[PBEsol on HSE06 geometries] β-gallium sesquioxide, Ca-on-Ga substitution neighboring a Cl-on-O substitution, charge +1, spin 1/2, on the O site with 3 Ga at a mean 1.91 Å and the Ga site with 6 O at a mean 2.00 Å, about C1 symmetry, nucleus: Ca with 5 O at 2.11 to 2.36 Å and 1 Cl at 2.55 Å, part of the defect, 2.36 Å from the atom with the most spin (remark: the sign means little, as η is near 1): C_Q(⁴³Ca) = -3.84 MHz
[HSE06] α-Al2O3 [R-3c], Ca on Al's site next to interstitial H, charge +2, spin 1, about C1 symmetry, nucleus: Ca with 6 O at 2.08 to 2.42 Å, part of the defect, 4.11 Å from the atom with the most spin: C_Q(⁴³Ca) = 4.94 MHz, EFG asymmetry parameter η = 0.74, Voronoi atomic spin population ρ = 0.028 electrons, local s-channel spin population (PAW-sphere projection) = 0.008 electrons, l = 1 component of the spin population in the atom's PAW sphere = 0.010 electrons, d contribution to the site's PAW-sphere spin magnetisation = 0.016 electrons
[PBEsol on HSE06 geometries] 4H-carborundum [P6_3mc, No. 186], Ca-on-Si substitution, 4H polytype, charge +1, spin 3/2, on the quasi-cubic site of Si, about Cs symmetry, nucleus: Ca with 5 C at 2.24 to 2.98 Å, part of the defect, 2.25 Å from the atom with the most spin (remark: a state with opposed spins is lower; the ground state is unsure): C_Q(⁴³Ca) = -0.49 MHz, Voronoi atomic spin population ρ = 0.213 electrons
[DD-PBE0 on HSE06 geometries] C-type yttrium sesquioxide, Al-on-Y substitution neighboring a Ca-on-Y substitution, charge 0, spin 1/2, on the Y site with 6 O at a mean 2.28 Å and the Y site with 6 O at a mean 2.28 Å, about C1 symmetry, nucleus: Ca with 6 O at 2.33 to 2.55 Å, part of the defect, 2.37 Å from the atom with the most spin (remark: a lower, rearranged state exists): C_Q(⁴³Ca) = -4.27 MHz, Voronoi atomic spin population ρ = -0.004 electrons
[PBEsol on HSE06 geometries] wurtzite gallium mononitride, Ca-on-Ga substitution neighboring a Li-on-Ga substitution, charge -2, spin 1/2, about Cs symmetry, nucleus: Ca with 5 N at 2.19 to 2.93 Å, part of the defect, 2.19 Å from the atom with the most spin: C_Q(⁴³Ca) = 1.69 MHz, Voronoi atomic spin population ρ = 0.038 electrons
[PBEsol on HSE06 geometries] monoclinic zirconium(IV) oxide, C-on-O substitution neighboring a Ca-on-Zr substitution, charge -1, spin 1/2, on the O site with 3 Zr at a mean 2.09 Å, about C1 symmetry, nucleus: Ca with 6 O at 2.21 to 2.42 Å, part of the defect, 2.99 Å from the atom with the most spin: C_Q(⁴³Ca) = -3.56 MHz, Voronoi atomic spin population ρ = 0.001 electrons